Crystal, Space group, Case, Theory, Remark, Result
Ge₂SnSi₃N₈, C2, -, GGA-PBEsol, doubtful, directional harmonic mean hole mass ⟨1/mh*⟩⁻¹ 1.276 mₑ
ZrNbF6, Fm-3m, "neutral Zr vacancy, 32-atom cell, from the pure elements", r²SCAN, doubtful, formation energy E_f 0.3 eV